Task: estimate the RPBE//rev-vdW-DF2 result for NiSi(111), Ni/Si-terminated: cyclo[CH₂CH₂CH₂CHCH]* → cyclo[CH₂CH₂CHCHCH]* + H*.
Answer: forward barrier Ea,fwd, referenced to the adsorbed reactant 1.25 eV and ETS − E(gas-phase reactant) 0.51 eV